Simulation summary

Within MACE-MPA-0 (machine-learned potential), a Zn_Al center (site 2 of 2) in Al3Fe4Ge in P4/mmm, no. 123 (substituted fraction x = 1/12) is found to have a substitutional energy of 1.3 eV.